Computed values

Crystal & Symmetry & Functional & Result \\
\hline
Ta8Nb2Al & P-1 & r²SCAN & ε″ (interband, 3 eV) 15; ε″ (interband, 5 eV) 15 \\
cubic TaNi$_{4}$Ag & F-43m & r²SCAN & ε″ (interband, 0.5 eV) 118; ε″ (interband, 0.75 eV) 85; ε″ (interband, 1 eV) 47; ε″ (interband, 1.25 eV) 49; ε″ (interband, 1.5 eV) 40; ε″ (interband, 2 eV) 20 \\
triclinic Au$_{5}$Ga$_{2}$Al$_{2}$ & P-1 & r²SCAN & ε″ (interband, 3 eV) 13; ε″ (interband, 5 eV) 4.6 \\
orthorhombic La$_{2}$Ni$_{2}$Zn & Immm & r²SCAN & ε″ (interband, 0.5 eV) 55; ε″ (interband, 0.75 eV) 44; ε″ (interband, 1 eV) 39; ε″ (interband, 1.25 eV) 34; ε″ (interband, 1.5 eV) 28; ε″ (interband, 2 eV) 23 \\
rhombohedral Sc$_{8}$CAs$_{3}$S$_{3}$ & R-3m & r²SCAN & ε″ (interband, 3 eV) 8.9; ε″ (interband, 5 eV) 6.5 \\
rhombohedral RhIr & R-3m & r²SCAN & ε″ (interband, 3 eV) 16; ε″ (interband, 5 eV) 4.2 \\
monoclinic Mg$_{8}$CuAu$_{2}$ & C2/m & r²SCAN & ε″ (interband, 0.5 eV) 95; ε″ (interband, 0.75 eV) 56; ε″ (interband, 1 eV) 36; ε″ (interband, 1.25 eV) 28; ε″ (interband, 1.5 eV) 30; ε″ (interband, 2 eV) 16 \\
cubic Sr$_{3}$Ir$_{4}$Sn$_{4}$ & I-43m & r²SCAN & ε″ (interband, 0.5 eV) 65; ε″ (interband, 0.75 eV) 20; ε″ (interband, 1 eV) 9.9; ε″ (interband, 1.25 eV) 18; ε″ (interband, 1.5 eV) 18; ε″ (interband, 2 eV) 13 \\
monoclinic Ba$_{2}$NiP$_{2}$ & C2/m & r2SCAN+rVV10 & ε″ (interband, 3 eV) 8.4; ε″ (interband, 5 eV) 6.9 \\
hexagonal Ta$_{4}$SnC$_{2}$As & P-6m2 & r²SCAN & ε″ (interband, 3 eV) 13; ε″ (interband, 5 eV) 12 \\
orthorhombic Ag$_{4}$Au$_{3}$Ge & Immm & r²SCAN & ε″ (interband, 3 eV) 8.8; ε″ (interband, 5 eV) 4.9 \\
trigonal YAg$_{3}$Zn$_{8}$ & P3m1 & r²SCAN & ε″ (interband, 3 eV) 14; ε″ (interband, 5 eV) 4.8 \\
Sr2Rh3IrGa4 & P-4m2 & r²SCAN & ε″ (interband, 3 eV) 9.0; ε″ (interband, 5 eV) 3.9 \\
tetragonal Y$_{5}$ScAl$_{4}$ & P4/mmm & r²SCAN & ε″ (interband, 0.5 eV) 24; ε″ (interband, 0.75 eV) 19; ε″ (interband, 1 eV) 22; ε″ (interband, 1.25 eV) 29; ε″ (interband, 1.5 eV) 36; ε″ (interband, 2 eV) 25 \\
orthorhombic Au$_{7}$Sb$_{3}$ & Immm & r²SCAN & ε″ (interband, 3 eV) 8.3; ε″ (interband, 5 eV) 4.2 \\
tetragonal CaLaRh$_{2}$ & P4/mmm & r²SCAN & ε″ (interband, 0.5 eV) 24; ε″ (interband, 0.75 eV) 35; ε″ (interband, 1 eV) 35; ε″ (interband, 1.25 eV) 26; ε″ (interband, 1.5 eV) 20; ε″ (interband, 2 eV) 14 \\